With transition-state theory on r²SCAN+rVV10, we obtain for the reaction Hf(NMe2)4 → C8H23HfN4* + H* (by C-H scission; Hf(NMe2)4 = tetrakis(dimethylamido)hafnium) at a full inhibitor layer of 1,3-dimethylimidazol-2-ylidene (bound by IMe → C5H7N2* + ½ H2; 3.4 per nm²), less one molecule per cell, on W (110), bare (1.48 nm² cell, gas at 10 Pa) (remark: not checked against measurements; with estimated vibrations) an Arrhenius activation energy of the reaction from the adsorbed state at 250 °C of 0.49 eV, a log10 of the frequency factor for reaction of the adsorbed molecule in s⁻¹ at 250 °C of 8.5, a log10(k/s⁻¹) from the adsorbed state at 250 °C of 3.8, a decadic logarithm of the reverse reaction rate constant, k in s⁻¹, at 250 °C of 2.4 and a log10 of the reactive sticking probability at 250 °C of -6.4.
With DD-PBE0, we obtain for interstitial H in amorphous In-Ga-Zn oxide (In:Ga:Zn = 5:1:6) (162-atom sample no. 7, Fermi level at the conduction band minimum, against ½H2) (remark: a learned potential made the glass; not checked against measurements; includes a lasting rearrangement of the glass) a formation energy of the charge -1 defect at its most stable site as an OH group with two electrons trapped alongside of -0.48 eV.
With DFT-r2SCAN, we obtain for a Ga atom (bonded to 4 O at 1.81 to 1.88 Å) (the higher in coupling of 2 such) in amorphous indium gallium zinc oxide with an atomic ratio of In:Ga:Zn = 3:1:2 (defect-free, quenched sample 7) (remark: such values missed their lab check; a learned potential made the glass) a ⁷¹Ga quadrupolar coupling constant C_Q of 13.3 MHz and an EFG asymmetry parameter η of 0.82.
Calculations on the gas-phase reaction LaCl2(OiPr) → LaCl2 + OiPr with a collision-limit estimate on PBE0-D3(BJ) (remark: not checked against measurements) yield an upper-bound log10 k(p→∞) at 200 °C, with k in s⁻¹ of -34.5, an upper-bound log10 k(p→∞) at 300 °C, with k in s⁻¹ of -25.2 and an upper-bound log10 k(p→∞) at 400 °C, with k in s⁻¹ of -18.6.
With DFT-PBEsol, we obtain for a single Rh adatom at a type-A step edge (square microfacet) of Cu(111) (remark: the same calculation in r2SCAN+rVV10 missed its lab check on barriers; the adatom is metastable, as it's lower once it enters or rearranges the surface) a hopping activation energy on the upper side of the step, on the terrace of 0.098 eV, a diffusion barrier for hopping along the lower step edge of 0.513 eV, an E_hop for descent over the step (from the upper edge) of 1.140 eV, an E_ES (hopping), descent saddle relative to terrace saddle of 0.952 eV, a descent saddle-point energy for the exchange mechanism, relative to the upper-edge adsorption site of 0.099 eV and an ESB for descent by exchange (descent transition state relative to terrace transition state) of -0.089 eV.
With PBEsol on HSE06 geometries, we obtain for N on Si's site in zinc-blende SiGe in F-43m (an ordered alloy, charge 0, spin 1/2, about Td symmetry, nucleus: Ge with 4 Si at 2.40 to 2.41 Å, 7.05 Å from the atom with the most spin, mean of 12 alike) (remark: rough, as it's sensitive to the k-mesh; the isotropic part lacks core polarization) a ⁷³Ge Fermi contact hyperfine interaction of -5.31 MHz and an anisotropic ⁷³Ge hyperfine coupling constant b (A∥ = a + 2b) of -0.02 MHz.
Calculations on a Ga atom (bonded to 4 O at 1.81 to 1.86 Å) in amorphous phase of InGaZnO4 (270 K/ps quench) (defect-free, quenched sample 3) with r²SCAN with semicore states (remark: such values missed their lab check; a learned potential made the glass) yield a ⁷¹Ga quadrupolar coupling constant C_Q of -9.5 MHz.
Calculations on the reaction N-H* + Hf(OtBu)4 → N-Hf(OtBu)3* + tBuOH (Hf(OtBu)4 = tetrakis(tert-butoxo)hafnium) at a full inhibitor layer of acetic acid (bound by AcOH + NH2* → C2H3O2* + NH3; 4.3 per nm²) on a-Si3N4 with 4.3 NH2/nm² and 4.3 NH/nm² (1.16 nm² cell) with HSE06-D3(BJ)//r²SCAN+rVV10 (remark: not checked against measurements; from a constrained structure, not a true saddle; its edge-sharing tetrahedra may be unusually reactive; one patch of a glass that a learned potential made; the slab has a lower form) yield a transition-state energy relative to the separated reactants of 1.87 eV and an increase in TS energy caused by the inhibitor, relative to the uninhibited surface, each at its best site of 2.88 eV.
Calculations on Ge in Fd-3m, no. 227 (in shear on (111) along [-1-12], other stresses relaxed) with DFT-r2SCAN yield a true stress in shear at 21% strain of 9.22 GPa.
Calculations on SiF4* dissociation to SiF3* + F* on the NiSi(111) surface exposing both Ni and Si with optB88-vdW//rev-vdW-DF2 (remark: the same calculation in rev-vdW-DF2 missed its lab check) yield an energy barrier for the surface reaction from the adsorbed initial state of 0.71 eV and an E_TS − E(gas-phase reactant) of 0.41 eV.
Calculations on thermal ALD of Mo on Mo(110) from MoBr4, then (CH3)2NNH2 (doses: 10 Pa for 2 s then 100 Pa for 10 s, with 5 s purges) with a mean-field microkinetic model on optB88-vdW//rev-vdW-DF2 (worse than guessing on published processes) (remark: this model missed its lab check; no growth of Mo, with solid MoBr2 favoured; that may be false, as this functional puts deposition too far uphill) yield a net Mo loading per cycle at T = 100 °C of 0.00 atoms/nm² and a net Mo loading per cycle at T = 200 °C of 0.00 atoms/nm².
With r²SCAN-D4//ωB97X-D3(BJ), we obtain for dissociative electron ionisation of an isolated Nb(O)H3 molecule giving neutral Nb(O)H2, H⁺ and 2 outgoing electrons (remark: not checked against measurements) a 0 K thermochemical threshold energy of 16.48 eV.
With binary-encounter-Bethe (BEB) theory on Hartree-Fock orbitals with an ωB97M-V threshold, we obtain for gaseous CoCl(CO)3 (name: tricarbonylchlorocobalt) (remark: not checked against measurements; Hartree-Fock's electronic state may differ from DFT's; a ground state's spin is unsure) a total electron-impact ionization cross section at 10 eV of 0.0692 Å², a total electron-impact ionization cross section at 12 eV of 0.387 Å², a total electron-impact ionization cross section at 15 eV of 1.41 Å², a total electron-impact ionization cross section at 20 eV of 3.26 Å², a total electron-impact ionization cross section at 30 eV of 7.16 Å² and a total electron-impact ionization cross section at 50 eV of 11.1 Å².
Calculations on an isolated 1.06 nm thick (110) slab of IrAl in Pm-3m, no. 221 (5 atomic layers, with 7.9 N atoms/nm² adsorbed in an ordered layer on the top face) with DFT-r2SCAN (remark: the adsorbed layer is unstable against desorbing as molecules) yield a DOS at E_F per conductor atom of 0.277 states/(eV atom).
With r²SCAN on r²SCAN+rVV10 geometries, we obtain for an N atom (bonded to 3 H, and to Ru of the surface) of intact adsorbed NH3 on bare RuAl(110) (coverage 1.00 per nm²) a N Bader charge (ground state) of -1.19 e, a Q_Bader of N (final state, incl. core-hole charge) of -1.37 e and a Bader electrons gained by the adsorbate upon core-hole creation (overestimates the charge transfer) of 0.47.
Calculations on a Zn atom (bonded to 5 O; 3.53 Å from the defect) at interstitial H (charge -1; as a hydroxyl; nearest metals In at 2.3 Å, Zn at 2.4 Å, Zn at 2.5 Å, Zn at 2.5 Å and Zn at 2.6 Å) in a-InZnO (In:Zn = 1:5) with DFT-r2SCAN (remark: not checked against measurements; a learned potential made the glass; metals trap two of the electrons, and in HSE06 such forms are almost never as stable as charge +1; without the cell's charged background, about 0.2 eV higher per unit of positive charge; with the core hole its sign may differ) yield an initial-state zinc 1s core-electron binding energy minus its mean value in the film without defects of 0.15 eV and a defect-induced initial-state shift in the Zn 1s binding energy of the same atom of -0.01 eV.